Simulation summary

Compound  Symmetry  Case  Theory  Bulk modulus [GPa]
MoRu$_{2}$Al  Fm$\bar{3}$m  fixed NbRu$_{2}$Al cell  optB88-vdW  210
Hf4S7Se  R3m  -  MACE-MPA-0 (machine-learned potential)  41